Compound & Case & Theory & Remark & Rh 3d5/2 core-level binding energy (CLBE, Fermi-level reference, aligned to one measured peak) [eV] & Rh 3d5/2 core-level shift with respect to the substrate line [eV] & Initial-state term of ΔE$_{B}$(Rh 3d5/2) relative to the substrate line [eV] & Final-state (screening) contribution to the Rh 3d5/2 binding energy shift from the substrate line [eV] \\
\hline
Rh(111) (clean surface) & surface Rh atom (bonded to 9 Rh, and to In of the adsorbate; level with the adsorbate-free surface's top heavy atom; one of 3 alike) beside reacted InMe3 (split into CH3In (on Rh) and 2 × CH3 (on Rh)), adsorbed at an areal density of 1.01/nm² & r2SCAN ΔSCF on r2SCAN+rVV10 geometries & its lab check passed, but had no case like this; other products may be lower & 306.85 & -0.37 & -0.48 & 0.11 \\